CuMnS2 (No. 166) | SevenNet-0 (machine-learned potential) (remark: not the ground state) | atomic volume 15.2 Å³/atom
ordered Hf0.5Zr0.5O2 (No. 115), at 12 GPa | CHGNet 0.3.0 (machine-learned potential) | atomic volume 10.8 Å³/atom